## Cu3Au3Nb2Se8 (R3m), temperature: 600, bands: hse06, carriers: holes, doping: 19
r2SCAN's bands fitted to HSE06's (with spin-orbit coupling) results
electronic band gap used (HSE06 hybrid functional, spin-orbit effects included): 1.81 eV

## FeSi-type OsSi (P213), temperature: 600, bands: hse06, carriers: holes, doping: 19
r2SCAN's bands fitted to HSE06's (with spin-orbit coupling) results
electronic band gap used (HSE06 hybrid functional, spin-orbit effects included): 0.77 eV